Computed values

When a neutral missing Cu atom (v_Cu) in lithium copper titanium telluride (LiCu3TiTe4) (P-43m) (36 atoms per supercell) is calculated with r2SCAN, the mean outward shift of the defect site's first shell of neighbours is 0.010 Å and the largest shift of a host atom is 0.079 Å.